Calculated properties

| compound | system | theory | remark | result |
|---|---|---|---|---|
| gas-phase reaction Nb(OEt)5 + NH3 → Nb(NH2)(OEt)4 + EtOH | - | ωB97M(2)//PBE0-D3(BJ) | not checked against measurements | reaction enthalpy at 298 K 53.3 kJ/mol |
| gas-phase reaction AlMe2(OiPr) → AlHMe2 + Me2CO | - | CCSD(T)//PBE0-D3(BJ) | not checked against measurements | reaction enthalpy at 298 K 193.6 kJ/mol |
| the gas-phase protolysis MoH2Cp2 + HCl → MoHCp2Cl + H2 | - | r2SCAN-D4//ωB97X-D3(BJ) | the same calculation in ωB97M-V missed its lab check on transition metals' reaction enthalpies | reaction enthalpy at 298 K -55.1 kJ/mol |
| the gas-phase reaction WOF2 → WOF + F | - | optB88-vdW//PBE0-D3(BJ) | - | reaction enthalpy at 298 K 619.8 kJ/mol |
| gas-phase reaction Bi(tBu)3 → BiH(tBu)2 + Me2C=CH2 | - | PBE0-D3(BJ) | not checked against measurements | reaction enthalpy at 298 K 79.7 kJ/mol; reaction entropy at 298 K and 1 bar 200 J/(mol K) |
| gas-phase reaction TiF4 + H2 → TiHF3 + HF | - | PBE0-D3(BJ) | not checked against measurements | reaction enthalpy at 298 K 182.9 kJ/mol; reaction entropy at 298 K and 1 bar 36 J/(mol K) |
| gas-phase reaction Al(CH3CH(CH2)CH3)2(CH3) → Al(CH3CH(CH2)CH3)(CH3)2 + CH3CHCH2 | - | r2SCAN+rVV10//PBE0-D3(BJ) | not checked against measurements | reaction enthalpy at 298 K 80.7 kJ/mol |
| gas-phase reaction SiH3(OiPr) → SiH2 + iPrOH | - | ωB97M-V//PBE0-D3(BJ) | not checked against measurements | reaction enthalpy at 298 K 308.7 kJ/mol; Gibbs energy of reaction at 298 K and 1 bar 263 kJ/mol; Gibbs energy of reaction at 500 K and 1 bar 231 kJ/mol; Gibbs energy of reaction at 700 K and 1 bar 199 kJ/mol |
| gas-phase reaction N(CH3)3 → N(CH3)2 + CH3 | - | rev-vdW-DF2//PBE0-D3(BJ) | - | reaction enthalpy at 298 K 322.8 kJ/mol |
| the gas-phase reaction Ni(dmamp)2 + NH3 → Ni(NH2)(dmamp) + Hdmamp | dmamp: 1-dimethylamino-2-methyl-2-propoxo | r2SCAN-D4//PBE0-D3(BJ) | not checked against measurements; a ground state's spin is unsure; the program warned about an electronic state | reaction enthalpy at 298 K 120.6 kJ/mol |
| gas-phase reaction Cu(iPr-amd) → Cu + iPr-amd | iPr-amd: N,N'-diisopropylacetamidinate | r2SCAN-D4//PBE0-D3(BJ) | not checked against measurements | reaction enthalpy at 298 K 259.9 kJ/mol |
| gas-phase ligand-exchange reaction SiH2Cl2 + Al(CH3)3 → SiH2ClCH3 + Al(CH3)2Cl | - | PBE0-D3(BJ)//ωB97X-D3(BJ) | not checked against measurements | reaction enthalpy at 298 K -87.1 kJ/mol |